Computed values

formula; theory; remark; result
cubic TaN (100) with an orthorhombic Ti9Se2 (010) overlayer; r2SCAN+rVV10; -; "work of separation (WoS) 2.81 J/m²; shortest interatomic distance across the interface 2.00 Å; Φ(Ti9Se2) − Φ(TaN) 0.878 eV"
rhombohedral LaAlO3 (01-12) with a cubic BaSe (100) overlayer; r2SCAN+rVV10; -; "work of separation (WoS) 0.641 J/m²; shortest interatomic distance across the interface 2.59 Å; interface dipole 0.568 eV"
Ag (001) deposited on Ti-terminated PbTiO3 (100) (tetragonal perovskite structure); r2SCAN+rVV10; this method failed a lab check: a work of adhesion's change between two substrates; "interfacial cleavage energy 0.860 J/m²; effective work of adhesion min(W_sep, 2γ_metal) 0.860 J/m²; Young contact angle θ_Y 110 °"
rhombohedral CuInO2 (01-12) with a B3 AlSb (110) overlayer; r2SCAN+rVV10; -; "work of separation (WoS) 1.56 J/m²; shortest interatomic distance across the interface 1.82 Å; interface dipole 0.808 eV"